Simulation summary

Within HSE06 hybrid DFT, YZn5Sb (P4/mmm) is found to have a formation enthalpy of -0.1 eV atom⁻¹.

Within HSE06 hybrid DFT, hexagonal HfZr2VN4 (P-6m2) is found to have a formation enthalpy of -1.5 eV atom⁻¹.

Within DFT (PBEsol), rhombohedral CsScTe2 (R-3m) is found to have a formation enthalpy of -1.2 eV atom⁻¹.

Within HSE06 hybrid DFT, cubic SrCu4Ag (F-43m) (remark: doubtful: it includes the strain energy of another functional's geometry) is found to have a formation enthalpy of 0.0 eV atom⁻¹.